Simulation summary

DFT (PBE) gives TaNbO5 [Pmc21] (+0.75% uniaxial strain along [010]) a longest distance from Ta to its first shell of neighbours of 2.077 Å and a mean transverse strain of -0.117 %.